First-principles data

Compound  Space group  Case  Method  Remark  ²⁹Si isotropic hyperfine coupling constant [MHz]  ²⁹Si anisotropic HFCC A_aniso (A∥ = A_iso + 2A_aniso) [MHz]
Si  -  titanium in an interstitial position, charge +2, spin 1, about C3v symmetry, nucleus: Si with 4 Si at 2.35 to 2.36 Å, 4.51 Å from the atom with the most spin, mean of 6 alike  r2SCAN on HSE06 geometries  the isotropic part lacks core polarization  -4.81  -0.21
beta-Ga2O3  C2/m  Si on Ga's site next to a vacancy of Ga, charge -1, spin 1/2, on the Ga site with 4 O at a mean 1.84 Å and the Ga site with 4 O at a mean 1.84 Å, about Cs symmetry, nucleus: Si with 6 O at 1.74 to 1.86 Å, part of the defect, 3.82 Å from the atom with the most spin  PBEsol on HSE06 geometries  this charge is never the stable one; the isotropic part lacks core polarization  4.52  -0.26
4H-CSi  -  silicon vacancy defect neighboring fluorine in an interstitial position, 4H polytype, charge -1, spin 1, on the hexagonal site of Si, about Cs symmetry, nucleus: Si with 4 C at 1.81 to 1.91 Å, 1.81 Å from the atom with the most spin, mean of 2 alike  DFT-HSE06  the isotropic part lacks core polarization  12.3  -0.26
β-N4Si3  -  chromium at the silicon position, charge 0, spin 1, about Cs symmetry, nucleus: Si with 4 N at 1.73 to 1.74 Å, 2.98 Å from the atom with the most spin  r2SCAN on HSE06 geometries  the isotropic part lacks core polarization  -12.1  -1.01
zincblende Si0.5Ge0.5  -  boron in an interstitial position, an ordered alloy, charge 0, spin 1/2, about Cs symmetry, nucleus: Si with 4 Ge at 2.40 to 2.46 Å, 5.85 Å from the atom with the most spin  r2SCAN on HSE06 geometries  this charge is never the stable one; the isotropic part lacks core polarization  -61.5  -4.32
α-quartz O2Si  -  gold at the silicon position, charge +1, spin 1, about C1 symmetry, nucleus: Si with 4 O at 1.60 to 1.67 Å, 3.2 Å from the atom with the most spin, mean of 2 alike  DFT-HSE06  the isotropic part lacks core polarization  7.80  -0.26
orthorhombic N2OSi2  Cmc21, #36  aluminum at the silicon position neighboring hydrogen in an interstitial position, charge -1, spin 1/2, about C1 symmetry, nucleus: Si with 1 O at 1.62 Å and 3 N at 1.71 to 1.73 Å, 2.89 Å from the atom with the most spin  DFT-HSE06  this charge is never the stable one; the isotropic part lacks core polarization  -1.03  -0.52